DFT results

compound & symmetry & system & theory & cell volume per atom [Å³/atom] \\
\hline
LiCuBi intermetallic & F4̄3m, No. 216 & - & vdW-DF-cx & 21 \\
LuTlPI & R3m, No. 160 & biaxial ε_∥ = -3.6%, (0001) plane & PET-OMat-S+D3(BJ) (machine-learned potential) & 29 \\